formula; space group; case; functional; remark; formation energy [eV]
LiCrO2; No. 12; neutral Li vacancy defect (v_Li), 32-atom cell, from the pure elements; PBE; -; 2.73
Li2Ag4SnGe; R-3m; neutral Ge-on-Li antisite, 32-atom cell, from the pure elements; PBEsol; doubtful; 1.68
Ta2VC3; No. 139; neutral C vacancy defect (Va_C) (next to 2 Ta and 4 V), 30-atom cell, from the pure elements; PET-OMAD-S (machine-learned potential); -; -0.19
Cu5NiSn2; No. 25; neutral Sn vacancy defect (v_Sn) (site 1 of 2), 32-atom cell, from the pure elements; PBE; -; 1.71
Mo4S3Se4Te; No. 156; neutral Mo vacancy defect (v_Mo) (site 2 of 4), 48-atom cell, from the pure elements; PBE+D3(BJ); -; 5.63
1T-TiSe2; No. 164; neutral Li in an interstitial position (Li_i), under -3.6% of biaxial strain in the (0001) plane, 27-atom cell, Ti-rich; rev-vdW-DF2; doubtful: it includes the strain energy of another functional's geometry; -1.21
Mg2GaAl3O8; No. 166; neutral Al vacancy defect (v_Al), 28-atom cell, from the pure elements; BLYP; doubtful: it includes the strain energy of another functional's geometry; 11.76
In3Ga2P3As2; No. 8; neutral Ga-on-In antisite (Ga_In) (next to 1 As and 3 P), 30-atom cell, from the pure elements; PBE; -; -0.24